First-principles data

Within evGW@r2SCAN, Ruddlesden-Popper Ba2ZrO4 (space group I4/mmm) (-4.5% biaxial strain in the (001) plane) is found to have a calculated band gap of 5.12 eV.